First-principles data

r2SCAN+rVV10 with HSE06 band edges gives AlF₃(011̄2) contacted by Ni(100) (remark: this method failed a lab check: a barrier's change between two metals on one substrate) an electron barrier height of 2.18 eV and a hole barrier height of 8.57 eV.
r2SCAN+rVV10 predicts that Cu₆Sn₅(110) with a Cr₂AlC(0001) overlayer has a separation work of 3.33 J/m^2, a shortest interfacial contact distance of 2.41 Å and a V_CPD of 0.32 eV.
r2SCAN+rVV10 with HSE06 band edges gives AlInAs₂(112) [zincblende (110)] covered by cubic CdSe(110), coincidence cell 2 (remark: not checked against measurements) a VBO (CdSe − AlInAs₂) of -0.79 eV and a CBO (CdSe − AlInAs₂) of -0.80 eV.
r2SCAN+rVV10 predicts that FeNi₃(111) with a HfB₁₂(111) overlayer has a separation work of 5.40 J/m^2, a shortest interfacial contact distance of 2.07 Å and a V_CPD of 0.27 eV.